compound & symmetry & method & volume [Å³ per atom] \\
\hline
orthorhombic HfRuB4 & #65 & r2SCAN & 9.4 \\
tetragonal Zr2MnIr4Si3 & #115 & r2SCAN & 15.8 \\